Calculated properties

Crystal & Space group & Theory & High-frequency dielectric constant ε$_∞$ (r2SCAN) & experimental value \\
\hline
Ga$_2$S$_3$ & Imm2 & DFT (r2SCAN) & 5.47 & Ga2S3 (γ, F-43m): electronic permittivity 5.8 (298 K, infrared reflectivity) \\
Hg3OI & P-1 & DFT (r2SCAN) & 6.51 & - \\
Li$_3$PO$_2$S$_2$ & P2$_1$/c & DFT (r2SCAN) & 3.48 & - \\
GaSnSbO$_6$ & P312 & DFT (r2SCAN) & 4.17 & - \\
defect chalcopyrite CdIn$_2$Se$_4$ & I-4 & DFT (r2SCAN) & 6.72 & - \\
zircon-type CeSiO$_4$ & - & DFT (r2SCAN) & 5.15 & - \\
Cs$_2$SnGeBr$_6$ & P2$_1$/m & DFT (r2SCAN) & 3.48 & - \\
PbLuCuS$_3$ & Cmcm & DFT (r2SCAN) & 9.03 & - \\